First-principles data

PBEsol ΔSCF on r2SCAN geometries run on C-type yttria, H_i defect, charge +1, atom: Y with 6 O at 2.17 to 2.68 Å, 3.7 Å from the defect (remark: such values missed their lab check, which had only other elements) finished: Y 3d BE shift referenced to the same crystallographic site in the pristine host = 0.52 eV, Y 3d core-level shift with respect to the site-averaged pristine bulk value = 0.49 eV